crystal & symmetry & case & method & remark & result \\
\hline
tetragonal Sn$_{2}$Mn$_{2}$Tm & I4/mmm & same cell size and shape as TmMn$_{2}$Ge$_{2}$ & PBEsol+U+SOC & - & mean density of states in a window of roughly ±0.2 eV centred on E$_{F}$ 0.992 states/eV per atom; maximum site-projected spin moment 1.970 μ_B; largest single-atom μ$_{orb}$ (magnitude) 2.154 μ_B \\
monoclinic Pt$_{3}$ZrGe$_{2}$Si$_{2}$ & Pm & - & HSE06 & - & mean density of states in a window of roughly ±0.2 eV centred on E$_{F}$ 0.289 states/eV per atom \\
rhombohedral Pt$_{2}$Ge$_{3}$Se$_{5}$ & R$\bar{3}$m & at a pressure of 3 GPa & PBEsol & doubtful & mean density of states in a window of roughly ±0.2 eV centred on E$_{F}$ 0.413 states/eV per atom \\
Ti2SnS4Te2 & Cm & - & LDA & - & mean density of states in a window of roughly ±0.2 eV centred on E$_{F}$ 0.294 states/eV per atom \\
trigonal VZrHfSe$_{6}$ & P3m1 & - & PBEsol & - & mean density of states in a window of roughly ±0.2 eV centred on E$_{F}$ 0.553 states/eV per atom; spin polarization near the Fermi level 44.24 %; maximum site-projected spin moment 1.700 μ_B \\
tetragonal FePd$_{2}$Co$_{2}$ & I4mm & - & mBEEF & doubtful: it relaxed to a cell whose proportions differ from the given one's by over 8% & mean density of states in a window of roughly ±0.2 eV centred on E$_{F}$ 0.721 states/eV per atom; spin polarization near the Fermi level -64.54 %; maximum site-projected spin moment 3.127 μ_B \\
W3Pb & Pm-3n & +1.5% biaxial strain in the (111) plane & HSE06 & - & mean density of states in a window of roughly ±0.2 eV centred on E$_{F}$ 0.442 states/eV per atom \\
alpha-AuTi & - & (110) in-plane biaxial strain of -3% & PBEsol & - & mean density of states in a window of roughly ±0.2 eV centred on E$_{F}$ 0.513 states/eV per atom; average band velocity magnitude at E$_{F}$ 4.039 10⁵ m/s; elastic strain energy 35.24 meV per atom; mean in-plane stress (negative in compression) -12.07 GPa \\
fcc Ir & Fm-3m & +1.5% shear strain between [110] and [001] & r²SCAN-L & - & mean density of states in a window of roughly ±0.2 eV centred on E$_{F}$ 0.985 states/eV per atom; average band velocity magnitude at E$_{F}$ 7.423 10⁵ m/s; elastic strain energy 2.562 meV per atom; τ$_{shear}$ 3.775 GPa \\
trigonal ordered Sr$_{0.5}$Ca$_{0.5}$AuGa & P$\bar{3}$m1 & -3% strain applied along the [0001] axis & LDA & doubtful: the k-mesh, or the interpolation on it, may be too coarse & mean density of states in a window of roughly ±0.2 eV centred on E$_{F}$ 0.561 states/eV per atom \\
Ga2Al2N3P & Cm & - & AM05 & - & mean density of states in a window of roughly ±0.2 eV centred on E$_{F}$ 0.030 states/eV per atom \\
tetragonal In$_{2}$PdPtLa & P4/nmm & - & LDA & doubtful & mean density of states in a window of roughly ±0.2 eV centred on E$_{F}$ 0.686 states/eV per atom \\
rhombohedral GaCu$_{2}$Ba & R$\bar{3}$m & - & PBEsol & - & mean density of states in a window of roughly ±0.2 eV centred on E$_{F}$ 0.531 states/eV per atom; average band velocity magnitude at E$_{F}$ 5.529 10⁵ m/s \\
fluorite-type lead(IV) oxide & - & - & PBEsol & - & mean density of states in a window of roughly ±0.2 eV centred on E$_{F}$ 0.288 states/eV per atom; average band velocity magnitude at E$_{F}$ 2.150 10⁵ m/s \\
hexagonal Ni$_{6}$PtPd & P$\bar{6}$m2 & FM state & LDA & - & mean density of states in a window of roughly ±0.2 eV centred on E$_{F}$ 1.869 states/eV per atom; spin polarization near the Fermi level -78.38 %; maximum site-projected spin moment 0.715 μ_B \\
rhombohedral Au$_{2}$SbSe & R$\bar{3}$m & - & MS-B86bl & - & mean density of states in a window of roughly ±0.2 eV centred on E$_{F}$ 0.431 states/eV per atom; average band velocity magnitude at E$_{F}$ 8.518 10⁵ m/s \\